Calculations on the (100) facet of KZrF5 (Immm) (10.4 Å film) with r²SCAN-L yield an electron affinity of 1.96 eV.
With r²SCAN, we obtain for Mg3TaPd4 (P4/mmm) a density of states within about 0.2 eV of the Fermi level of 0.375 states/eV per atom.
With SG4, we obtain for a neutral Cu vacancy in CuH3NCl (I213) (48-atom cell, from the pure elements) a formation energy of 1.16 eV.
With PBE0, we obtain for Ge at the Sn position in SnSb4Se7 (P-3m1) (1 in 4) (remark: doubtful) a calculated widest gap near the Fermi level of 0.894 eV and a calculated gap between filled and empty levels of 0.894 eV.
With PBEsol+DMFT, we obtain for Ru8Si9Ge3 (C2) a largest lasting moment of a d shell in the paramagnet of 0.062 μB and a largest instantaneous moment of a d shell of 1.433 μB.
Calculations on Sb at the Si position (next to 4 Ni, 2 Rh and 4 Si) in RhNiSi2 (P4mm) (1 in 16) with r²SCAN+rVV10 yield a substitution energy of 1.39 eV.
With HSE06, we obtain for the (10-10) facet of MgHf2Ni4Al (P-3m1) (3.6 Å film) a calculated band gap of 0.00 eV.
With HSE06, we obtain for Lu4ZrTi3O14 (R-3m) a median energy of the optical transitions of 9.197 eV.
Calculations on TiCoSi (P-62m) with SevenNet-0 (machine-learned potential) yield a formation energy of -0.84 eV per atom.
With GGA-PBEsol, we obtain for spinel cadmium indate (Fd-3m) a shear modulus (Hill average) of 45.42 GPa, a Young's modulus (Hill average) of 123.1 GPa, an elastic constant C11 of 180.7 GPa, an elastic constant C12 of 121.4 GPa, an elastic constant C44 of 60.45 GPa and a Poisson's ratio (Hill average) of 0.355.
Calculations on a two-dimensional (2D) nanosheet of CdAt2 (R-3m) (4 layers) with rVV10 yield a mean electron effective mass of 0.12 electron masses.
With GGA-PBEsol, we obtain for Hf3ZrMo2Si4 (Amm2) a volume of 16.4 Å³ per atom.
Calculations on Ti at the Lu position (7-fold site) in Lu3TaO7 (C2221) (1 in 12) with r²SCAN yield a net spin moment of the cell of 1 μB and a largest spin moment on one atom of 0.695 μB.
Calculations on the (110) facet of VPd2Au2 (I4/mmm) (5.9 Å film) with r²SCAN yield a surface energy of 1.59 J/m².
With GGA-PBEsol, we obtain for HfZr3NbN5 (R3m) a density of states within about 0.4 eV of the Fermi level of 0.329 states/eV per atom.
With rVV10, we obtain for a two-dimensional (2D) nanosheet of Hf2ZrS4Te2 (C2/m) (2 layers) a calculated band gap of 0.00 eV.
With r²SCAN+D3(BJ)+SOC, we obtain for a two-dimensional (2D) nanosheet of HgTeCl (P-1) (1 layer) a formation energy of -0.37 eV per atom.
Calculations on CsCo2S2 (I4/mmm) with r²SCAN yield a calculated band gap of 0.00 eV.
With GGA-PBEsol, we obtain for the (100) facet of CsCuCoS2 (I-4m2) (7.7 Å film) a mean distance to the nearest neighbour of 2.455 Å, a distance between the film's outermost nuclei of 6.314 Å and a shortest distance between two atoms of 2.098 Å.
With HSE06, we obtain for Rb at the Ba position in Ba2SrGa (P4/mmm) (1 in 16) a density of states within about 0.4 eV of the Fermi level of 0.791 states/eV per atom.
With rVV10, we obtain for a neutral H-site vacancy in LiOH (lithium hydroxide) (P4/nmm) (24-atom cell) (remark: doubtful) a calculated widest gap near the Fermi level of 3.096 eV.
With r²SCAN, we obtain for a (100) film of LaZnGa3 (about 9 Å thick, with In for the outermost Ga) a work function of 4.06 eV.
Calculations on the (110) surface of Ag2HgGeSe2Te2 (Fmm2) (12.3 Å film) with GAM (remark: doubtful: the cells may differ in a second way, such as a distortion that only some of them made, so their differences needn't come from the stated change) yield an electron affinity of 4.67 eV.
With HSE06+D3(BJ), we obtain for YBiCl6 (C2) a calculated widest gap near the Fermi level of 5.137 eV and a calculated gap between filled and empty levels of 5.137 eV.